Computed values

* nitrogen vacancy with an added hydrogen atom near the interface of HfO2 deposited on GaN(0001), at a depth of 1.5 Å in GaN, measured from interface 1 between its Ga face (0001) and HfO2: HSE (remark: one site in one model; this method missed its lab check) A_iso(69Ga) of the atom with the highest spin population, q = +1 2306.9 MHz
* near-interface Ga dangling bond (three N neighbours) with an extra S, SiO2 on polar-face GaN, at a depth of 0.7 Å in GaN, measured from interface 1 between its Ga face (0001) and SiO2: HSE (remark: one site in one model; the passivant doesn't stay bonded at the defect; the defect moves or rebonds away from this site; its rebonding leaves an atom further out short of a bond; its depth differs with its charge; this method missed its lab check) A_iso(69Ga) of the atom with the highest spin population, q = +4 2927.8 MHz
* an As vacancy with added O near the interface of Al2O3 on As-terminated GaAs(001), 0.7 Å into the GaAs from interface 1, the upper As-terminated (001) face of GaAs against Al2O3: HSE (remark: one site in one model; this method missed its lab check) A_iso(69Ga) of the atom with the highest spin population, q = 0 323.5 MHz
* an N vacancy with added 2 F near the interface of Si3N4 on the polar faces of Al0.25Ga0.75N, 1.4 Å into the Al0.25Ga0.75N from interface 1, the metal face, (0001), of Al0.25Ga0.75N against Si3N4: HSE (remark: one site in one model; this method missed its lab check) A_iso(69Ga) of the atom with the highest spin population, q = 0 1771.3 MHz